Computed values

BaPb2Te3 [P-3m1, no. 164], -0.5% (0001) biaxial strain
functional: evGW0@PBEsol
calculated band gap E_g: 1.77 eV

Nb5AlC2 [P-6m2]
functional: PET-OMat-S (machine-learned potential)
remark: without LO-TO splitting
maximum zone-center phonon frequency (no LO-TO splitting): 620 cm⁻¹

Cs2UO4 [I4/mmm, no. 139], +0.75% (001) biaxial strain
functional: PBE0+SOC
calculated smallest direct gap: 4.237 eV

Y3Ni3Sn [Cmcm, no. 63]
functional: hybrid DFT (HSE06)
DOS within ~0.4 eV of E_F: 0.521 states/eV per atom

SrTiF6 [R-3m, no. 166]
functional: DFT-PBEsol
average volume per atom: 12.9 Å³ per atom

Ta2Ir2Zn [P4/mbm, no. 127]
functional: DFT-PBEsol
ΔE_f: -0.33 eV/atom

ZrIr2SiGe [I4mm, no. 107], -1.5% uniaxial deformation along [001]
functional: PET-MAD-S 1.6 (machine-learned potential)
average volume per atom: 15.9 Å³ per atom

CH7In3O [P-1]
functional: MGGAC
hole effective mass (harmonic mean over directions): 1.267 m₀